Computed values

* Sc<sub>4</sub>YSi<sub>4</sub> (P2<sub>1</sub>2<sub>1</sub>2<sub>1</sub>, orthorhombic): r2SCAN meta-GGA DOS at the Fermi level 0.74 per eV per atom